{"compound": "K2Cd(SeO3)2", "space_group": "#166", "system": "missing oxygen atom", "method": "DD-RSH-CAM", "(2+/+) thermodynamic transition level above the valence band edge [eV]": 0.63, "(2+/+) thermodynamic transition level below the conduction band edge [eV]": 6.92, "(+/0) thermodynamic transition level above the valence band edge [eV]": 3.54, "(+/0) thermodynamic transition level below the conduction band edge [eV]": 4.02}
{"compound": "SrZnPF", "space_group": "#129", "system": "iron atom occupying a zinc lattice site", "method": "HSE06 hybrid DFT", "(+/0) thermodynamic transition level above the valence band edge [eV]": 0.42, "(+/0) thermodynamic transition level below the conduction band edge [eV]": 1.29, "(0/-) thermodynamic transition level above the valence band edge [eV]": 1.47, "(0/-) thermodynamic transition level below the conduction band edge [eV]": 0.24}